{"compound": "triclinic C18H10S4", "space_group": "P-1, triclinic", "system": "under 6 GPa", "method": "r²SCAN+D3(BJ)", "longest distance from S to its first shell of neighbours [Å]": 1.745, "change in volume [%]": -21.36}